Simulation summary

Compound & Symmetry & Method & Remark & Maximum zone-center phonon frequency (no LO-TO splitting) [cm^-1] \\
\hline
ordered CrP0.5As0.5 & Pmn21 & PET-OMat-S (machine-learned potential) & without LO-TO splitting & 397 \\
Ti2N2ClBr & Pmm2 & PBE+D3(BJ) & without LO-TO splitting & 647 \\
KCuS2 & Cmcm & GGA-PBEsol & without LO-TO splitting & 405 \\
Ga3PAsSb & Cm & GGA-PBEsol & without LO-TO splitting & 349 \\
PdNiBi2 & P-3m1 & GGA-PBEsol & without LO-TO splitting & 204 \\
CoB4 & Pnnm & SevenNet-0 (machine-learned potential) & without LO-TO splitting & 916 \\
Ru2GeSi & P21 & GGA-PBE & without LO-TO splitting & 413 \\
PtNiGeSi & P4mm & GGA-PBEsol & without LO-TO splitting & 397 \\
Fe2CoNi & P4/mmm & MACE-MPA-0 (machine-learned potential) & without LO-TO splitting & 230 \\
Sn2ZnO3 & P21/m & PBE+D3(BJ) & without LO-TO splitting & 536 \\
ordered Ta0.5Nb0.5C & P-6m2 & SevenNet-0 (machine-learned potential) & without LO-TO splitting & 611 \\
FeW3 & Fm-3m & MACE-MPA-0 (machine-learned potential) & without LO-TO splitting & 216 \\
Bi3SbS3Te3 & Pm & PET-MAD-S 1.6+D3(BJ) (machine-learned potential) & without LO-TO splitting & 233 \\
TlInBi2 & Pmma & SevenNet-0 (machine-learned potential) & without LO-TO splitting & 72 \\
CoAl7 & C2/m & EAM (force field) & without LO-TO splitting & 368 \\
InGa2Al2As5 & R3m & PET-MAD-S 1.6 (machine-learned potential) & without LO-TO splitting & 374 \\
TiWO5 & Pmn21 & PET-OMat-S (machine-learned potential) & without LO-TO splitting & 944 \\
BiSbBr6 & R3 & optB88-vdW & without LO-TO splitting & 173 \\
Bi3SbSe2Te4 & Cm & PET-OMAD-S+D3(BJ) (machine-learned potential) & without LO-TO splitting & 162 \\
BiSb3Se3Te3 & Cm & MACE-MPA-0+D3(BJ) (machine-learned potential) & without LO-TO splitting & 186 \\
B2NP & R3m & PET-OMat-S (machine-learned potential) & without LO-TO splitting & 984 \\
AgCu2Sn & Ama2 & PET-OMat-S (machine-learned potential) & without LO-TO splitting & 186 \\
Sc2GaAlN4 & P4/mmm & MACE-MPA-0 (machine-learned potential) & without LO-TO splitting & 670 \\
MgCd3SSe3 & R3m & SevenNet-l3i5 (machine-learned potential) & without LO-TO splitting & 280 \\
BiSbS2I2 & Pmc21 & PET-MAD-S 1.6+D3(BJ) (machine-learned potential) & without LO-TO splitting & 311 \\
VTaNbC3 & Imm2 & PET-OMat-S (machine-learned potential) & without LO-TO splitting & 678 \\
Sb2STe2 & C2/m & GGA-PBE & without LO-TO splitting & 223 \\
ordered ZnS0.8Se0.2 & Cm & Stillinger-Weber (force field) & without LO-TO splitting & 462 \\
CdCrSe2 & R3m & PET-OMat-S (machine-learned potential) & without LO-TO splitting & 214 \\
In3GaSe3S & Pm & SevenNet-l3i5+D3(BJ) (machine-learned potential) & without LO-TO splitting & 281 \\
PbSn4Se5 & I4/mmm & GGA-PBE & without LO-TO splitting & 138 \\
LiMnAsO4 & I-4 & GGA-PBE & without LO-TO splitting & 750 \\